Simulation summary

Calculations on Cs3B6H12S4Br (No. 186) with r2SCAN (remark: without LO-TO splitting) yield a highest zone-center phonon of 2530 cm⁻¹. Calculations on Ba2GeSe2S2 (P21/m) with r²SCAN+rVV10 yield a highest phonon frequency of 411 cm-1, a highest longitudinal phonon frequency at gamma of 409 cm-1, a mean phonon frequency of 154 cm-1, a Debye temperature of the mean phonon frequency of 295 K, a widest phonon gap of 74 cm-1 and a zero point energy of 28.6 meV/atom.